According to r2SCAN, Mg3Zr5 in Pmm2, orthorhombic has a shear modulus of 28 GPa and a Young's modulus of 73 GPa. At the r2SCAN level, Ca6ZrO8 in Fm-3m, cubic shows a shear modulus of 73 GPa and a Young's modulus of 179 GPa. According to r²SCAN+rVV10, Bi2AsTe in R-3m has a shear modulus of 14 GPa and a Young's modulus of 40 GPa. According to r2SCAN, shandite-type Ni3Sn2S2 has a shear modulus of 40 GPa and a Young's modulus of 104 GPa. At the r²SCAN+rVV10 level, Hf4GaC2 in Cmcm shows a shear modulus of 120 GPa and a Young's modulus of 293 GPa. According to r2SCAN, UNiRu2 in P4/mmm has a shear modulus of 93 GPa and a Young's modulus of 247 GPa. At the r2SCAN level, Sc2GeS in R-3m shows a shear modulus of 52 GPa and a Young's modulus of 129 GPa. According to r²SCAN+U, Li2V3Si3O10 in C2/c, monoclinic has a shear modulus of 59 GPa and a Young's modulus of 148 GPa. At the r²SCAN+rVV10 level, Pd8OsSe15 in R3, rhombohedral shows a shear modulus of 12 GPa and a Young's modulus of 36 GPa. According to r2SCAN, Co23Rh24AgAs24 in Pm, monoclinic has a shear modulus of 57 GPa and a Young's modulus of 156 GPa. At the r²SCAN+rVV10 level, Ag2InTe3 in Imm2 shows a shear modulus of 9 GPa and a Young's modulus of 24 GPa. According to r2SCAN, La4CoSn8 in Pmm2 has a shear modulus of 33 GPa and a Young's modulus of 82 GPa.